## SrMoO3(HAsO4)·H2O (C2/c)
DFT (r2SCAN) results
mean Bader basin volume (Sr): 17.4 Å³
mean Bader basin volume (Mo): 9.4 Å³
mean Bader basin volume (H): 2.2 Å³
mean Bader basin volume (As): 7.3 Å³
mean Bader basin volume (O): 16.0 Å³

## SrCo<sub>3</sub>P<sub>2</sub> (C2/m)
DFT (r2SCAN) results
mean Bader basin volume (Sr): 16.8 Å³
mean Bader basin volume (Co): 12.2 Å³
mean Bader basin volume (P): 17.3 Å³

## C<sub>14</sub>H<sub>8</sub>Cl<sub>2</sub>O<sub>2</sub> (P2/c)
r2SCAN+rVV10 results
mean Bader basin volume (C): 9.8 Å³
mean Bader basin volume (H): 5.9 Å³
mean Bader basin volume (O): 16.8 Å³
mean Bader basin volume (Cl): 30.7 Å³

## C<sub>4</sub>H<sub>12</sub>N<sub>2</sub>NiO<sub>6</sub>S<sub>2</sub> (P2<sub>1</sub>/c)
r2SCAN+rVV10 results
mean Bader basin volume (N): 11.9 Å³
mean Bader basin volume (H): 4.9 Å³
mean Bader basin volume (Ni): 9.1 Å³
mean Bader basin volume (C): 8.0 Å³
mean Bader basin volume (O): 15.8 Å³
mean Bader basin volume (S): 5.1 Å³

## Ba4Pt2Ag5 (P2/m)
DFT (r2SCAN) results
mean Bader basin volume (Ba): 27.8 Å³
mean Bader basin volume (Pt): 28.8 Å³
mean Bader basin volume (Ag): 30.9 Å³

## AgAu<sub>5</sub>Sn<sub>6</sub> (C2/m)
DFT (r2SCAN) results
mean Bader basin volume (Ag): 21.8 Å³
mean Bader basin volume (Au): 24.7 Å³
mean Bader basin volume (Sn): 21.0 Å³

## Sc8P3Te3Se (R-3m)
DFT (r2SCAN) results
mean Bader basin volume (Sc): 13.6 Å³
mean Bader basin volume (P): 29.9 Å³
mean Bader basin volume (Te): 37.6 Å³
mean Bader basin volume (Se): 28.9 Å³

## LaPtO<sub>3</sub> (P2<sub>1</sub>/m)
DFT (r2SCAN) results
mean Bader basin volume (La): 17.7 Å³
mean Bader basin volume (Pt): 18.5 Å³
mean Bader basin volume (O): 12.1 Å³

## Na3Cu(AsO4)(CO3) (P21/m)
r2SCAN+U results
mean Bader basin volume (Na): 8.5 Å³
mean Bader basin volume (Cu): 9.8 Å³
mean Bader basin volume (C): 3.5 Å³
mean Bader basin volume (As): 7.8 Å³
mean Bader basin volume (O): 15.7 Å³

## Ti<sub>2</sub>Ni<sub>9</sub>Sn (P4/mmm)
DFT (r2SCAN) results
mean Bader basin volume (Ti): 8.9 Å³
mean Bader basin volume (Ni): 12.1 Å³
mean Bader basin volume (Sn): 14.6 Å³

## KCaIrH<sub>6</sub> (F-43m)
DFT (r2SCAN) results
mean Bader basin volume (K): 17.3 Å³
mean Bader basin volume (Ca): 14.7 Å³
mean Bader basin volume (Ir): 19.5 Å³
mean Bader basin volume (H): 9.1 Å³

## Li<sub>2</sub>CaHgCl<sub>6</sub> (R3)
DFT (r2SCAN) results
mean Bader basin volume (Li): 3.8 Å³
mean Bader basin volume (Ca): 13.4 Å³
mean Bader basin volume (Hg): 20.5 Å³
mean Bader basin volume (Cl): 30.9 Å³